{"compound": "MoO5S", "space_group": "P2_1/m, no. 11", "system": "temperature: 100", "method": "Boltzmann equation in the hybrid HSE06", "HSE06 mean relative line width of the phonon modes at 100 K from the Peierls-Boltzmann equation [%]": 1.11, "relative weight of the Wigner coherence term in κ_lat at 100 K (BTE with the HSE06 hybrid functional) [%]": 1.44}